DFT results

Crystal; Space group; Theory; Result
PtNi7; Fm-3m; r2SCAN meta-GGA; atomic volume 11.3 A^3/atom
SrLaPt2Ga2; P-3m1; DFT (PBEsol); bulk elastic modulus 77 GPa